{"formula": "In(C7H6N2)(OH)(H2O)4²⁺ (aq)", "case": "octahedral, singlet, ligand bound by 1 ring N, protonated at ring N; ligand, in any protonation state: benzimidazole", "xc": "B3LYP-D4/C-PCM with no outer waters", "In–N_ring bond distance [Å]": 2.174, "indium–hydroxide bond length [Å]": 2.050, "shortest In–OH2 bond length [Å]": 2.275, "maximum In–O distance to coordinated water [Å]": 2.289}
{"formula": "gas-phase ion-pair formation e⁻ + HfCp(OMe)2 → HfCp(OMe)⁺ + OCH3⁻ + e⁻", "xc": "PBE0-D3(BJ)//ωB97X-D3(BJ)", "remark": "not checked against measurements", "thermochemical onset at 0 K [eV]": 9.33}
{"formula": "single In atom adsorbed on a suspended h-BN monolayer", "xc": "dielectric-dependent range-separated hybrid r2SCAN", "remark": "such values missed their lab check", "charge-state transition level (+/0) referenced to the VBM [eV]": 3.58, "ε(+1/0) vs. vacuum [eV]": -4.26}
{"formula": "V_O near the a-Al2O3/bixbyite-In2O3(001) interface", "case": "0.0 Å into the bixbyite In2O3 from interface 1, at a site bonded to 1 Al + 2 In, Fermi level at the VBM of bixbyite In2O3, against O2 molecules", "xc": "r²SCAN", "remark": "one site in one model; not converged with the cell's size; not checked against measurements", "defect formation energy in charge state +2 [eV]": 1.50, "defect formation energy in charge state 0 [eV]": 4.46}
{"formula": "gas-phase dissociative electron attachment e⁻ + MoCp2H → MoCpH⁻ + Cp", "xc": "ωB97M-V//ωB97X-D3(BJ)", "remark": "not checked against measurements", "thermochemical onset at 0 K [eV]": 4.09}
{"formula": "single Sb-for-Ru substitution 4.3 Å under the terminating Al plane of RuAl(100)", "xc": "rev-vdW-DF2", "remark": "this method missed its lab check on pure metals", "Sb-on-Ru defect formation energy E_f (chemical potentials: gas-phase SbH3 − 3/2 H2 for Sb, elemental solid for Ru) [eV]": 0.14}
{"formula": "isolated neutral Ge–Ba atom pair", "case": "lowest electronic state found", "xc": "scalar-relativistic r2SCAN", "gap from the lowest to the next electron configuration found with the atoms 2.2 Å apart [eV]": 0.35, "gap from the lowest to the next electron configuration found with the atoms 2.4 Å apart [eV]": 0.25, "gap from the lowest to the next electron configuration found with the atoms 2.6 Å apart [eV]": 0.24}
{"formula": "Ga DB (As_2O back-bonded) near Al2O3/GaAs(001) with Ga termination", "case": "0.5 Å into the GaAs from interface 2, the lower cation-terminated (001) face of GaAs against Al2O3, total charge 0, reaction: Ga• + H2O → Ga-OH + H", "xc": "r2SCAN + harmonic transition-state theory", "remark": "one path at one site in one model; the released atom ends up bonded, not free; the products have a lower arrangement; only H's modes are counted; no tunnelling; not checked against measurements", "ratio of reverse rate constants for H and D, k_r(H)/k_r(D), at 125 °C": 2.0, "ratio of reverse rate constants for H and D, k_r(H)/k_r(D), at 400 °C": 1.6}
{"formula": "AlCp adsorbed on Al/Ni-terminated NiAl(110)", "xc": "detailed balance with unit sticking on r2SCAN+rVV10//rev-vdW-DF2", "remark": "the same calculation in rev-vdW-DF2 missed its lab check on binding energies", "log10 k_des (s⁻¹) at 200 °C": -13.4, "log10 k_des (s⁻¹) at 300 °C": -8.3, "log10 k_des (s⁻¹) at 400 °C": -4.7}
{"formula": "amorphous multicomponent oxide with In, Ga and Zn cations in a mole ratio of 2:1:3", "case": "O atom (bonded to 2 In and 2 Zn; 3.65 Å from the defect) at an O vacancy (charge +2; the missing O was bonded to 1 In, 1 Ga and 2 Zn; nearest metals Zn at 2.1 Å, Zn at 2.1 Å, In at 2.4 Å, Ga at 2.6 Å and In at 3.0 Å)", "xc": "LAK on r2SCAN geometries", "remark": "such values missed their lab check; a learned potential made the glass", "oxygen-17 quadrupolar coupling C_Q [MHz]": -3.15}
{"formula": "amorphous multicomponent oxide with In, Ga and Zn cations in a mole ratio of 1:1:2", "case": "O atom (bonded to 1 In, 1 Ga and 2 Zn; 3.02 Å from the defect) at interstitial H (charge -1; as a hydroxyl; nearest metals In at 2.5 Å, In at 2.6 Å, In at 2.8 Å, Zn at 2.8 Å and Ga at 3.0 Å)", "xc": "r²SCAN", "remark": "such values missed their lab check; a learned potential made the glass; metals trap two of the electrons, and in HSE06 such forms are almost never as stable as charge +1; includes a lasting rearrangement of the glass", "oxygen-17 quadrupolar coupling C_Q [MHz]": -1.18, "electric-field-gradient (EFG) asymmetry η": 0.47}
{"formula": "OH-terminated amorphous SiO2 (4.1 OH nm⁻²)", "case": "reaction O-[C5H15N2Si]* + HfCl4 → O-HfCl3* + [C5H15N2Si]Cl at a full inhibitor layer of tris(dimethylamino)(methyl)silane (bound by SiMe(NMe2)3 + H* → SiC5H15N2* + C2H7N; 1.4 per nm²), less one molecule per cell,, 1.45 nm² cell, gas at 10 Pa", "xc": "transition-state theory on optB88-vdW//r2SCAN+rVV10", "remark": "not checked against measurements; one patch of a glass that a learned potential made; the slab has a lower form; with estimated vibrations", "common logarithm of the net per-site reaction rate in s⁻¹ at 150 °C, competition from other reactions ignored": -9.2, "common logarithm of the net per-site reaction rate in s⁻¹ at 250 °C, competition from other reactions ignored": -5.2, "common logarithm of the net per-site reaction rate in s⁻¹ at 350 °C, competition from other reactions ignored": -4.2}
{"formula": "wurtzite GaN", "case": "B on the Ga site neighboring interstitial N, charge 0, spin 1/2, about Cs symmetry, nucleus: Ga with 4 N at 1.92 to 1.94 Å, 2.97 Å from the atom with the most spin", "xc": "PBEsol on HSE06 geometries", "remark": "the isotropic part lacks core polarization", "isotropic hf interaction constant a of ⁶⁹Ga [MHz]": -36.3, "anisotropic part (A∥ − a_iso)/2 of the ⁶⁹Ga hyperfine interaction [MHz]": -0.98}
{"formula": "gaseous Cr(PF3)3", "case": "name: tris(trifluorophosphine)chromium", "xc": "B2GP-PLYP-D3(BJ)//ωB97X-D3(BJ)", "remark": "not checked against measurements; a ground state's spin is unsure", "vertical ionisation energy (VIE) [eV]": 7.12, "IE_ad [eV]": 5.87, "EA (vertical) [eV]": 1.46, "EA_adiab [eV]": 1.90, "anion VDE [eV]": 2.25}
{"formula": "aqueous cleavage of the Si-O bond of Si(OH)2-O in the ring Si(OH)2O(SiH2O)3 (a cluster model of SiO2) by H3PO4", "case": "3 further explicit waters, etchant at 1 mol/L, associative path", "xc": "LC-ωPBE-D3(BJ)/SMD//B3LYP-D4", "remark": "this method missed its lab check", "Gibbs energy of activation at 25 °C taken as the largest increase from the reactants or any preceding minimum [kJ/mol]": 68.2, "log10(k_Eyring/s⁻¹) per bond at 25 °C with 1 mol/L etchant": 0.9}
{"formula": "rutile TiO2 with 2 Al for Ti and 1 O vacancy in 16 formula units", "case": "lowest arrangement found, (001) film at -1% biaxial strain, space group Fmm2", "xc": "r2SCAN+rVV10", "remark": "not checked against measurements; the rutile cell can't hold a distortion that may lower it", "ΔE_strain relative to the unstrained structure [meV per formula unit]": 6.4, "mean in-plane stress (positive for tension) [GPa]": -3.5}